DFT results

Q: What does r2SCAN give for rubidium metavanadate in #57?
A: The enthalpy of formation is -2.54 eV atom⁻¹.

Task: estimate the r2SCAN+rVV10 result for ordered Hg₀.₈Cd₀.₂Te₀.₂S₀.₈ in #82.
Answer: enthalpy of formation -0.29 eV atom⁻¹

Task: estimate the r2SCAN+rVV10 result for aluminium oxyfluoride in #62.
Answer: enthalpy of formation -3.54 eV atom⁻¹

Q: What does LDA give for sodium tetrathioantimonate in #5?
A: The enthalpy of formation is -0.75 eV atom⁻¹.